Computed values

According to harmonic transition-state theory on optB88-vdW//rev-vdW-DF2, CH3CH(CH3)OH* dissociation to CH3CH(CH2)OH* and H* on Ru(0001) with 1.9 preadsorbed methylcyclopentadienyl groups per nm² (slab cell with a surface area of 1.59 nm²) (remark: the same calculation in rev-vdW-DF2 missed its lab check on clean surfaces' barriers; any barrier to entering the layer is left out; may be too fast, as any rise to the separated fragments isn't counted) has a log10 of the reactive sticking coefficient at 300 °C, neglecting site blocking by the layer of -3.4.
At the harmonic transition-state theory on r2SCAN+rVV10//rev-vdW-DF2 level, the reaction Mo(CH2CHCH2)Cp(CO)2* → Mo(CH2CCH2)Cp(CO)2* + H* on Mo(321) precovered with 1.8 (Cp) per nm² (slab cell with a surface area of 1.67 nm²) (remark: the same calculation in rev-vdW-DF2 missed its lab check on clean surfaces' barriers; may be too fast, as any rise to the separated fragments isn't counted) shows a log10 of the reactive sticking coefficient at 300 °C, neglecting site blocking by the layer of 0.0.